Formula, Space group, System, Theory, Longest P bond length in the first coordination shell [Å], avg. transverse strain εT [%]
Zn3P2O8, "C2/c, no. 15", +1.2% [001] uniaxial strain, DFT (PBE), 1.584, -0.306